DFT results

Crystal	System	Functional	Remark	Result
Ge(111), with one H on each top Ge atom	etch step (*Ge)2GeI2 + I(g) → (*Ge)GeI3 + *Ge• (I• breaking the Ge-Ge back bond; once the site has reacted with 1 HI), 1.25 nm² cell	RPBE//r2SCAN+rVV10	not checked against measurements; its electronic state is in doubt; without the halogen atom's spin-orbit coupling	reaction energy referenced to the separated reactants -0.58 eV
Br transfer from adsorbed SiBr2CH3 to the Mo/Si-terminated tetragonal MoSi2(110) surface to give SiBrCH3* and Br*	-	optB88-vdW//rev-vdW-DF2	not checked against measurements	ΔE of reaction with adsorbates at infinite separation 0.11 eV